First-principles data

Formula, Symmetry, Functional, Result
CdKGeAs2, "P-1, triclinic", DD-RSH-CAM with spin-orbit coupling, calculated band gap 1.47 eV
Al4CoGd (010) surface, "Cmcm, orthorhombic", r²SCAN, work function 4.18 eV